r²SCAN+rVV10 gives a surface O atom (bonded to Ta, and to Hf of the adsorbate; level with the adsorbate-free surface's top heavy atom) beside the adsorbed product of the step O-H* + O-Hf(NEtMe)3* → (O)2Hf(NEtMe)2* + HNEtMe (earlier: Hf(NEtMe)4 binds at O-H and loses NEtMe as HNEtMe) on amorphous Ta2O5 surface at a coverage of 4.7 OH per nm² (0.79 nm⁻² coverage) (remark: one small patch, and a learned potential made the glass; the surface is metastable, as it has a lower form; the product may have lower forms) a d_O-Ta of 1.87 Å and an O(surface)-Hf(adsorbate) bond distance of 2.05 Å.